First-principles data

Calculations on InTlGe<sub>2</sub>Br<sub>8</sub> [P-1] with r²SCAN+rVV10 yield a depth of the monolayer conduction band minimum below the vacuum level of 3.94 eV, a monolayer thickness t (top to bottom atomic plane) of 5.82 Å, a repeat distance per layer in the bulk of 7.45 Å and a shortest interlayer contact of 3.42 Å.